AlH2(EtCp) adsorbed on Al-terminated RuAl(100) was studied in rev-vdW-DF2, where its change in zero-point energy upon adsorption equals 0.06 eV, its net Bader charge of the adsorbate equals -0.47 e, its work-function difference between the surface with and without the adsorbate, one adsorbate per 1.07 nm² equals -0.03 eV and its highest adsorbate normal-mode frequency (harmonic approximation) equals 3120 cm^-1.
Within rev-vdW-DF2, CH3OH(ads) on RhAl(110) with Al/Rh termination is found to have a change in zero-point energy upon adsorption of 0.04 eV, a net Bader charge of the adsorbate of -0.11 e, a work-function difference between the surface with and without the adsorbate, one adsorbate per 1.01 nm² of -0.85 eV and a highest adsorbate normal-mode frequency (harmonic approximation) of 3457 cm^-1.
AlH3 adsorbed on the Al-terminated Al3Ti(110) surface was studied in rev-vdW-DF2, where its change in zero-point energy upon adsorption equals 0.08 eV, its net Bader charge of the adsorbate equals -1.10 e, its work-function difference between the surface with and without the adsorbate, one adsorbate per 1.4 nm² equals 0.24 eV and its highest adsorbate normal-mode frequency (harmonic approximation) equals 1830 cm^-1.
BH2N(CH3)2 on Mo(321) was studied in rev-vdW-DF2, where its change in zero-point energy upon adsorption equals -0.01 eV, its net Bader charge of the adsorbate equals -0.61 e, its work-function difference between the surface with and without the adsorbate, one adsorbate per 1.11 nm² equals -0.62 eV and its highest adsorbate normal-mode frequency (harmonic approximation) equals 3013 cm^-1.
N2 adsorbed on Si/Ti-terminated C54-TiSi2(131) (axes a < b < c) was studied in rev-vdW-DF2, where its change in zero-point energy upon adsorption equals 0.06 eV, its net Bader charge of the adsorbate equals -0.85 e, its work-function difference between the surface with and without the adsorbate, one adsorbate per 1.11 nm² equals 0.32 eV and its highest adsorbate normal-mode frequency (harmonic approximation) equals 1653 cm^-1.
Within rev-vdW-DF2, Si-terminated IrSi(011) slab (axes b < a < c) carrying adsorbed Ir(CH2CHCH2)(CO)3 is found to have a change in zero-point energy upon adsorption of 0.04 eV, a net Bader charge of the adsorbate of -1.34 e, a work-function difference between the surface with and without the adsorbate, one adsorbate per 1.57 nm² of -0.25 eV and a highest adsorbate normal-mode frequency (harmonic approximation) of 3122 cm^-1.
Within rev-vdW-DF2, Al(N(CH3)2)(C2H5)2 adsorbed on Al/Sc-terminated Al3Sc(111) is found to have a change in zero-point energy upon adsorption of 0.01 eV, a net Bader charge of the adsorbate of -0.49 e, a work-function difference between the surface with and without the adsorbate, one adsorbate per 1.16 nm² of -0.57 eV and a highest adsorbate normal-mode frequency (harmonic approximation) of 3001 cm^-1.
Within rev-vdW-DF2, CH4 adsorbed on the Si-terminated Mo3Si(110) surface is found to have a change in zero-point energy upon adsorption of 0.01 eV, a net Bader charge of the adsorbate of -0.03 e, a work-function difference between the surface with and without the adsorbate, one adsorbate per 1.35 nm² of -0.06 eV and a highest adsorbate normal-mode frequency (harmonic approximation) of 3054 cm^-1.
SiH3Cl(ads) on CoSi(100) with Co/Si termination was studied in rev-vdW-DF2, where its change in zero-point energy upon adsorption equals 0.01 eV, its net Bader charge of the adsorbate equals -0.18 e, its work-function difference between the surface with and without the adsorbate, one adsorbate per 1.17 nm² equals 0.15 eV and its highest adsorbate normal-mode frequency (harmonic approximation) equals 2125 cm^-1.
Within rev-vdW-DF2, Si-terminated PtSi(011) slab (axes b < a < c) carrying adsorbed CH3OH is found to have a change in zero-point energy upon adsorption of 0.06 eV, a net Bader charge of the adsorbate of -0.04 e, a work-function difference between the surface with and without the adsorbate, one adsorbate per 1.58 nm² of -0.71 eV and a highest adsorbate normal-mode frequency (harmonic approximation) of 3429 cm^-1.
SiCl3CH3 adsorbed on the Si-terminated (112) surface of tetragonal MoSi2 was studied in rev-vdW-DF2, where its change in zero-point energy upon adsorption equals 0.01 eV, its net Bader charge of the adsorbate equals -0.03 e, its work-function difference between the surface with and without the adsorbate, one adsorbate per 1.24 nm² equals 0.03 eV and its highest adsorbate normal-mode frequency (harmonic approximation) equals 3033 cm^-1.
Within rev-vdW-DF2, SiHCl3 adsorbed on the Si-terminated CoSi2(111) surface is found to have a change in zero-point energy upon adsorption of 0.02 eV, a net Bader charge of the adsorbate of -0.04 e, a work-function difference between the surface with and without the adsorbate, one adsorbate per 1.12 nm² of -0.34 eV and a highest adsorbate normal-mode frequency (harmonic approximation) of 2235 cm^-1.
IrH(PF3)4(ads) on IrAl(110) with Al/Ir termination was studied in rev-vdW-DF2, where its change in zero-point energy upon adsorption equals 0 eV, its net Bader charge of the adsorbate equals -0.14 e, its work-function difference between the surface with and without the adsorbate, one adsorbate per 1.79 nm² equals -0.15 eV and its highest adsorbate normal-mode frequency (harmonic approximation) equals 1911 cm^-1.
Within rev-vdW-DF2, IrCl(CO)3 on Ir(111) is found to have a change in zero-point energy upon adsorption of -0.01 eV, a net Bader charge of the adsorbate of -0.40 e, a work-function difference between the surface with and without the adsorbate, one adsorbate per 1.03 nm² of 0.03 eV and a highest adsorbate normal-mode frequency (harmonic approximation) of 2023 cm^-1.
Within rev-vdW-DF2, 1,3-cyclohexadiene adsorbed on Cu(111) (chd: 1,3-cyclohexadiene) is found to have a change in zero-point energy upon adsorption of -0.01 eV, a net Bader charge of the adsorbate of -0.01 e, a work-function difference between the surface with and without the adsorbate, one adsorbate per 0.9 nm² of -1.01 eV and a highest adsorbate normal-mode frequency (harmonic approximation) of 3083 cm^-1.
Within rev-vdW-DF2, adsorbed HCN on β-phase Mo2N(001) with a mixed Mo–N termination is found to have a change in zero-point energy upon adsorption of 0.02 eV, a net Bader charge of the adsorbate of -1.18 e, a work-function difference between the surface with and without the adsorbate, one adsorbate per 1.08 nm² of 0.17 eV and a highest adsorbate normal-mode frequency (harmonic approximation) of 2687 cm^-1.
AlH2(hfac) on Rh(111) (hfac: hexafluoroacetylacetonate) was studied in rev-vdW-DF2 (remark: some starts fell apart, so it may be short-lived), where its change in zero-point energy upon adsorption equals -0.03 eV, its net Bader charge of the adsorbate equals -0.02 e, its work-function difference between the surface with and without the adsorbate, one adsorbate per 1.57 nm² equals 0.04 eV and its highest adsorbate normal-mode frequency (harmonic approximation) equals 3053 cm^-1.
Within rev-vdW-DF2, surface-bound SiBr3I on (210)-oriented TiSi (silicon termination, axial lengths b < c < a) (remark: some starts fell apart, so it may be short-lived) is found to have a change in zero-point energy upon adsorption of 0.01 eV, a net Bader charge of the adsorbate of -0.17 e, a work-function difference between the surface with and without the adsorbate, one adsorbate per 0.97 nm² of -0.22 eV and a highest adsorbate normal-mode frequency (harmonic approximation) of 452 cm^-1.
AlH(CH3)Br adsorbed on the Al-terminated Al3Ta(110) surface was studied in rev-vdW-DF2, where its change in zero-point energy upon adsorption equals 0.03 eV, its net Bader charge of the adsorbate equals -0.80 e, its work-function difference between the surface with and without the adsorbate, one adsorbate per 1.4 nm² equals 0.24 eV and its highest adsorbate normal-mode frequency (harmonic approximation) equals 3001 cm^-1.
Within rev-vdW-DF2, Sc(acac)3 adsorbed on Sc/Si-terminated ScSi(010) (axes c < a < b) (acac: acetylacetonate) (remark: the program warned about an electronic state) is found to have a change in zero-point energy upon adsorption of -0.1 eV, a net Bader charge of the adsorbate of -2.64 e, a work-function difference between the surface with and without the adsorbate, one adsorbate per 1.6 nm² of 0.17 eV and a highest adsorbate normal-mode frequency (harmonic approximation) of 3106 cm^-1.
Within rev-vdW-DF2, CH3I adsorbed on the Si-terminated NiSi2(111) surface is found to have a change in zero-point energy upon adsorption of 0.02 eV, a net Bader charge of the adsorbate of 0.09 e, a work-function difference between the surface with and without the adsorbate, one adsorbate per 1.15 nm² of -0.50 eV and a highest adsorbate normal-mode frequency (harmonic approximation) of 3104 cm^-1.
Within rev-vdW-DF2, BH2OH on Ru(0001) is found to have a change in zero-point energy upon adsorption of -0.03 eV, a net Bader charge of the adsorbate of -0.22 e, a work-function difference between the surface with and without the adsorbate, one adsorbate per 1.02 nm² of -0.39 eV and a highest adsorbate normal-mode frequency (harmonic approximation) of 3598 cm^-1.
Within rev-vdW-DF2, C2H6_ad on N-term. ε-TaN(10-11) is found to have a change in zero-point energy upon adsorption of 0.02 eV, a net Bader charge of the adsorbate of -0.03 e, a work-function difference between the surface with and without the adsorbate, one adsorbate per 1.12 nm² of -0.43 eV and a highest adsorbate normal-mode frequency (harmonic approximation) of 3030 cm^-1.
Within rev-vdW-DF2, Hf(CH3)2Cp2 adsorbed on Hf/N-terminated HfN(100) (remark: the program warned about an electronic state) is found to have a change in zero-point energy upon adsorption of 0 eV, a net Bader charge of the adsorbate of -0.24 e, a work-function difference between the surface with and without the adsorbate, one adsorbate per 1.54 nm² of -0.50 eV and a highest adsorbate normal-mode frequency (harmonic approximation) of 3153 cm^-1.